(0001) face of beta-Si₃N₄ bearing 6.0 NH₂ and 6.0 NH species per square nanometre, N atom (in Cl2H3HfN2; bonded to H, N and Hf) of the adsorbed product of the step N-HfCl3* + N2H4 → N-HfCl2(NHNH2)* + HCl (earlier: HfCl4 binds at N-H and loses Cl as HCl), surface coverage 0.67 nm⁻² by r²SCAN+rVV10 (remark: the product may have lower forms) => bonded N–H distance 1.01 Å, d(N–N) 1.44 Å, bonded N–Hf distance 2.14 Å, height above the topmost non-hydrogen atom of the adsorbate-free surface 1.8 Å